1. lead tin sulfide (Pb2Sn3S8) in C2/m, No. 12: r2SCAN+rVV10 shifted to the HSE06 gap refractive index at 589 nm (at 26° from a) 3.11, refractive index at 589 nm (along b) 3.20, refractive index at 589 nm (at 45° from c) 3.31